First-principles data

Within HSE06 on r2SCAN geometries, an O atom (bonded to 3 Ga; 3.03 Å from the defect) at an O vacancy (charge 0; the missing O was bonded to 3 Ga; nearest metals Ga at 1.5 Å, Ga at 1.6 Å, Ga at 2.4 Å, In at 3.4 Å and Ga at 3.4 Å) in amorphous indium gallium oxide with an atomic In:Ga ratio of 1:1 (remark: such values missed their lab check; a learned potential made the glass) is found to have an electric quadrupole coupling constant C_Q of the O-17 nucleus of 5.45 MHz.

The reaction O-H* + O-ZnEt* → (O)2Zn* + C2H6 (later ligand exchange; following O-H* + ZnEt2 → O-ZnEt* + C2H6; the grafted Zn is bonded to two O and one OH of the surface) on hydroxylated monoclinic-phase HfO2(001) at 7.6 bridging OH per nm² (cell area 1.06 nm²) was studied in r2SCAN+rVV10 (remark: not checked against measurements), where its reaction energy to the separated products equals 1.24 eV and its reaction energy to the separated products, at the best site found equals 0.78 eV.

Within optB86b-vdW on r2SCAN geometries, vacancy-assisted Ag migration in IrO2 (space group P42/mnm) (replacing iridium, with an iridium-site vacancy as its partner) (remark: not checked against measurements; a structure wasn't relaxed in its final electronic state) is found to have a solute–vacancy binding energy (positive = attractive) of 0.08 eV.

Within HISS, Sb on Si's site next to a vacancy of Si in zinc-blende SiGe (space group F-43m) (an ordered alloy, net spin 0 μB at charge +1 and 1 μB at charge 0) (remark: the same atoms are lower as another defect; the spin is unsure; this method missed its lab check) is found to have a donor level (0/+) above E_v of 0.39 eV and a donor ionization energy (0/+) of 0.97 eV.

Within DD-r2SCAN, Ca incorporated on the Sn sublattice in rutile SnO2 (space group P42/mnm) (total spin moment of 1 μB in the -1 charge state and 0 μB in the -2 charge state) (remark: such values missed their lab check) is found to have a vertical PL energy, conduction band electron captured by the defect at q = -1 of 0.81 eV, an E_opt (vertical), electron photoionization to the conduction band from charge -2 of 3.30 eV, a vertical emission energy for radiative capture of a hole by the defect in charge state -2 of 0.69 eV and an optical ionization energy (vertical) for hole detrapping from charge -1 of 3.18 eV.

Within PBEsol on HSE06 geometries, C on O's site next to interstitial K in alpha-quartz SiO2 (space group P3221) (charge +1, spin 1, about C1 symmetry, nucleus: K with 6 O at 2.43 to 2.85 Å and 1 C at 2.75 Å, part of the defect, 2.75 Å from the atom with the most spin) (remark: the isotropic part lacks core polarization) is found to have a Fermi contact hyperfine coupling of ³⁹K of 6.30 MHz and a b for ³⁹K (A∥ = a + 2b) of 1.10 MHz.

Within r2SCAN meta-GGA, an interstitial O2 molecule in a-InZnO with In:Zn = 2:1 (mean over sites beside voids) (remark: a learned potential made the glass; not checked against measurements, and a related check on crystals missed) is found to have a transition level (2−/0) below E_c of 0.21 eV and an acceptor level (−/0) below E_c of 0.32 eV.

Within harmonic transition-state theory on r2SCAN+rVV10//rev-vdW-DF2, the surface reaction CH2CHCHCCH2* → CH2CCHCCH2* + H* over η2-CuAl(001) (Al/Cu termination, b < c < a setting) (remark: the same calculation in rev-vdW-DF2 missed its lab check on barriers) is found to have a log10(k_1/s⁻¹), forward step, T = 200 °C of -1.1, a log10(k_1/s⁻¹), forward step, T = 300 °C of 1.4, a log10(k_1/s⁻¹), forward step, T = 400 °C of 3.1, a base-10 logarithm of the per-site reverse rate constant in s⁻¹ at 300 °C and unit coverages of 7.3 and a base-10 logarithm of the reactive sticking coefficient at 300 °C of 0.0.

Within rev-vdW-DF2//r2SCAN+rVV10, the reaction O-H* + Ti(NMe2)4 → O-Ti(NMe2)3* + HNMe2 (first ligand exchange) on OH-covered bixbyite Y2O3(111), bridging OH site density 3.1 per nm² (1.94 nm² supercell) (remark: not checked against measurements) is found to have an overall reaction energy, from separated reactants to separated products of -1.47 eV, a reaction energy ΔE, separated reactants → adsorbed products (before desorption) of -2.01 eV and an energy cost of desorbing the gaseous product from the surface of 0.54 eV.

Within r2SCAN meta-GGA, diffusion of the pair of substitutional Sb and a vacancy on Si sites along the (112)[1-10] symmetric tilt grain boundary in C11b MoSi2 (remark: not checked against measurements) is found to have an energy barrier to migration along [1-10] of 2.97 eV, an energy barrier to migration along [11-1] of 4.20 eV, a minimum migration barrier over directions, relative to the bulk value of 2.00 eV and a migration barrier in the easiest direction minus the bulk's, plus the segregation energy of -1.16 eV.

Within LC-ωPBE-D3(BJ)/SMD//B3LYP-D4, the attack of aqueous F⁻, accompanied by NH4⁺, on SiGe (modeled by the GeH(OH)2-SiH3 cluster) with rupture of the Ge–Si bond (3 extra explicit H2O, [preassociated etchant] = 1 M, associative mechanism) (remark: this method missed its lab check) is found to have a Gibbs free energy of the product complex relative to the separated reactants at 25 °C of 28.7 kJ mol⁻¹.

A H interstitial defect paired with a W vacancy in 2H-WSe2 (2H polytype, at the measured lattice, charge +1, atom: Se with 2 W at 2.46 to 2.55 Å, 2.6 Å from the defect) was studied in r2SCAN meta-GGA (remark: the ground state's spin is unsure), where its ground-state Bader charge of Se equals -0.48 e and its change in Se Bader charge relative to the perfect crystal equals 0.06 e.